[LDA] GaInO4Zn in R3m, Sb atom occupying a Zn lattice site, 1-in-4 replacement (remark: doubtful: it includes the strain energy of another functional's geometry): ΔE_sub = 2.8 eV
[r2SCAN] B2 ScCu in Pm-3m, W substituting for Sc, 1 in 16: ΔE_sub = 2.4 eV
[LDA] O4TaW in P-42_1m, Cl atom occupying an O lattice site (next to 2 Ta and 1 W), 1-in-16 replacement (remark: doubtful: it includes the strain energy of another functional's geometry): ΔE_sub = 3.6 eV
[MACE-MPA-0 (machine-learned potential)] ordered Si0.25Ge0.75 in P-4m2, Bi atom occupying a Si lattice site, 1-in-8 replacement: ΔE_sub = 1.0 eV
[PBEsol] ordered Sn0.0625Ge0.0625Si0.875 in P-42m, Ga atom occupying a Si lattice site (site 1 of 5), 1-in-28 replacement (remark: doubtful: it includes the strain energy of another functional's geometry): ΔE_sub = 0.5 eV
[LDA] Al3BSb2As2 in Pmm2, Ge substituting for B, 1 in 4 (remark: doubtful: it includes the strain energy of another functional's geometry): ΔE_sub = -1.3 eV
[PBE] chalcopyrite CuGaSe2, Mg atom occupying a Cu lattice site, -1.6% biaxial strain in the (001) plane, 1/8 doping (remark: doubtful: it includes the strain energy of another functional's geometry): ΔE_sub = -0.6 eV
[WC] NbSi3C4 in P3m1, V substituting for Nb, 1 in 4 (remark: doubtful: it includes the strain energy of another functional's geometry): ΔE_sub = -0.3 eV
[r2SCAN] ordered Si0.5Ge0.5 in P3m1, Sb atom occupying a Ge lattice site (site 1 of 3), 1-in-12 replacement (remark: doubtful: it includes the strain energy of another functional's geometry): ΔE_sub = 1.1 eV
[PET-OMat-S (machine-learned potential)] NiGa2S4, Mn substituting for Ga in a sheet, 1 in 8 (remark: not the ground state): ΔE_sub = 0.2 eV
[SevenNet-l3i5+D3(BJ) (machine-learned potential)] ordered Mg0.5Zn0.5O in R-3m, F atom occupying an O lattice site (next to 3 Mg and 3 Zn), 1-in-16 replacement: ΔE_sub = 0.7 eV
[MACE-MPA-0 (machine-learned potential)] ordered Sn0.125Si0.875 in P-43m, In atom occupying a Sn lattice site, 1-in-4 replacement: ΔE_sub = 0.5 eV
[PBE] Ga2Al2SiO8 in Cm, Zn substituting for Al (6-fold site), 1 in 4: ΔE_sub = 5.9 eV
[PBEsol+D3] ordered Sb2Se0.5Te2.5 in P2/m, Cl atom occupying a Se lattice site, 1-in-4 replacement (remark: doubtful: it includes the strain energy of another functional's geometry): ΔE_sub = -0.4 eV
[PBEsol] HgS3Se3Zn5 in P3m1, Cu atom occupying a Zn lattice site (site 1 of 5), 1-in-15 replacement: ΔE_sub = 1.4 eV
[LDA] GeSiTi in F222, Zn atom occupying a Ge lattice site, 1-in-12 replacement (remark: doubtful: it includes the strain energy of another functional's geometry): ΔE_sub = 0.7 eV
[SevenNet-0+D3(BJ) (machine-learned potential)] ordered Ge1.5Si1.5N4 in P-6, C atom occupying a N lattice site (next to 3 Ge), 1-in-16 replacement: ΔE_sub = 2.8 eV
[PBE] HfZr in P-6m2, Nb substituting for Zr, under +2% of biaxial strain in the (0001) plane, 1 in 18 (remark: doubtful: it includes the strain energy of another functional's geometry): ΔE_sub = 0.6 eV
[PBE] rock-salt PbTe, P atom occupying a Te lattice site, 1-in-16 replacement: ΔE_sub = 1.8 eV
[LDA] Hf2Se3Te in P3m1, S substituting for Se (site 3 of 3), 1 in 12 (remark: doubtful: it includes the strain energy of another functional's geometry): ΔE_sub = -0.7 eV
[r²SCAN+SOC] D023 HfAl3 in I4/mmm, Mo substituting for Hf, 1 in 10 (remark: doubtful: it includes the strain energy of another functional's geometry): ΔE_sub = 1.1 eV
[SevenNet-0+D3(BJ) (machine-learned potential)] ordered Sc0.5Al0.5N in C2/m, S atom occupying a N lattice site (next to 3 Al and 3 Sc), 1-in-24 replacement: ΔE_sub = 1.3 eV
[LDA] rhombohedral Sb2Te3, I atom occupying a Te lattice site (3-fold site), 1-in-21 replacement (remark: doubtful): ΔE_sub = -0.4 eV
[PBEsol] Sr2TiNbO6 in I4/m, Ca substituting for Sr, 1 in 6: ΔE_sub = 0.3 eV